{"compound": "LiIrZnAl", "space_group": "F-43m", "method": "r2SCAN", "resistivity at 300 K of a square wire 8 nm wide in r2SCAN [μΩ cm]": 19.2}
{"compound": "NbSiP", "space_group": "P4/nmm, #129", "method": "r2SCAN", "resistivity at 300 K of a square wire 8 nm wide in r2SCAN [μΩ cm]": 89.7}
{"compound": "ScNb2C2P", "space_group": "P63/mmc", "method": "r2SCAN", "resistivity at 300 K of a square wire 8 nm wide in r2SCAN [μΩ cm]": 56.3}
{"compound": "LaRh₂B₂C", "space_group": "I4/mmm, #139", "method": "r2SCAN", "resistivity at 300 K of a square wire 8 nm wide in r2SCAN [μΩ cm]": 28.0}
{"compound": "Na₂MgP", "space_group": "P4/nmm, #129", "method": "r2SCAN", "resistivity at 300 K of a square wire 8 nm wide in r2SCAN [μΩ cm]": 36.5}
{"compound": "Li₃PdPt₂", "space_group": "P3̄m1, #164", "method": "r2SCAN", "resistivity at 300 K of a square wire 8 nm wide in r2SCAN [μΩ cm]": 8.0}
{"compound": "MgCu₂Si₂", "space_group": "I4/mmm, #139", "method": "r2SCAN", "resistivity at 300 K of a square wire 8 nm wide in r2SCAN [μΩ cm]": 22.2}
{"compound": "Li₁₅SnSb₂", "space_group": "P3̄m1, #164", "method": "r2SCAN", "resistivity at 300 K of a square wire 8 nm wide in r2SCAN [μΩ cm]": 49.3}
{"compound": "MoGeSi", "space_group": "I4mm, #107", "method": "r2SCAN", "resistivity at 300 K of a square wire 8 nm wide in r2SCAN [μΩ cm]": 31.9}
{"compound": "Sc2AsSe", "space_group": "P63/mmc", "method": "r2SCAN", "resistivity at 300 K of a square wire 8 nm wide in r2SCAN [μΩ cm]": 32.0, "product of density and phonon-limited resistivity at 300 K [μΩ cm g/cm³]": 131.2}
{"compound": "LaCoSiH", "space_group": "P4/nmm, #129", "method": "r2SCAN", "resistivity at 300 K of a square wire 8 nm wide in r2SCAN [μΩ cm]": 50.3}
{"compound": "CaSiH", "space_group": "Cmcm, #63", "method": "r2SCAN", "resistivity at 300 K of a square wire 8 nm wide in r2SCAN [μΩ cm]": 26.7}